* Zn₂GeSeS₃ (Cm): HSE06 hybrid DFT average of the 4 shortest interatomic distances from the Ge site 2.257 Å
* CdGeAsSb (Cc): r2SCAN meta-GGA average of the 4 shortest interatomic distances from the Ge site 2.557 Å
* GeSiN2O (Cc): r2SCAN meta-GGA average of the 4 shortest interatomic distances from the Ge site 1.810 Å